Calculated properties

Task: estimate the PBE result for Pb2RuSnO6 in P4/mmm (remark: doubtful).
Answer: spin polarization ratio near the Fermi energy -7.46 % and largest atomic spin magnetic moment 1.053 μB

Q: What does PBEsol give for FeCoB$_{2}$ in No. 31 (+1.5% biaxial strain in the (010) plane)?
A: The maximum first-shell bond length around cobalt is 2.128 angstrom and the lattice strain perpendicular to the (010) planes is -1.721 %.